{"formula": "Be₄SbAsN₆", "sg": "Cm", "xc": "PBEsol", "compression modulus [GPa]": 183}
{"formula": "Mn₃Co₂IrSi₆", "sg": "C2/m", "xc": "MACE-MPA-0 (machine-learned potential)", "compression modulus [GPa]": 247}
{"formula": "Pd₄Cu₃InSn", "sg": "Cm", "xc": "PBEsol", "compression modulus [GPa]": 162}
{"formula": "Mg₆Ga₅Al", "sg": "Immm", "xc": "MACE-MPA-0 (machine-learned potential)", "compression modulus [GPa]": 44}
{"formula": "Y₆CoSb₂", "sg": "P6̄2m", "xc": "PET-OMat-S (machine-learned potential)", "compression modulus [GPa]": 58}
{"formula": "Ti3Pt2NiAl3", "sg": "P-62m", "xc": "PET-OMat-S (machine-learned potential)", "compression modulus [GPa]": 146}
{"formula": "MnFe2CoNi6", "sg": "P21/m", "xc": "MEAM (force field)", "compression modulus [GPa]": 185}
{"formula": "In₄Bi₂SeS₇", "sg": "Cm", "xc": "SevenNet-0 (machine-learned potential)", "compression modulus [GPa]": 49}
{"formula": "Sn₂Si₂CGe₃", "sg": "Cmm2", "xc": "PET-OMat-S (machine-learned potential)", "compression modulus [GPa]": 70}
{"formula": "Hf₂FeIr₂CuGa₂", "sg": "P4̄m2", "xc": "MACE-MPA-0 (machine-learned potential)", "compression modulus [GPa]": 172}
{"formula": "Zr₃NbCu₂", "sg": "P4/mmm", "xc": "PET-MAD-S 1.6 (machine-learned potential)", "compression modulus [GPa]": 107}
{"formula": "Ca₂Pd₆Ga", "sg": "C2/m", "xc": "PBEsol", "compression modulus [GPa]": 115}